formula  space group  method  lowest optical phonon at the zone centre (negative if imaginary) [cm⁻¹]
AuCuRb2S2  C2/m  HSE06  33.86